With r2SCAN meta-GGA, we obtain for Ta6NbW2 (C2/m) a unscreened plasma energy of free electrons of 5.98 eV, a least unscreened plasma energy over polarisations of 4.97 eV, a lowest plasmon of 22.96 eV, a plasmonic quality −ε1/ε2 at 633 nm of 0.03, a sunlight absorbed by an opaque piece of 35 % and a daylight through a 10 nm film of 26 %.